Calculated properties

* GaLiO2 [Pna21, orthorhombic]: HSE06 calculated electronic band gap 5.1 eV [measured: band gap = 5.2 eV]